First-principles data

Compound, Symmetry, Method, Field gradient Vzz (Cd) [×10²¹ V/m²], Field gradient's asymmetry (Cd)
K2CdNiCl6, R-3m, r2SCAN+U+rVV10, -1.64, 0.04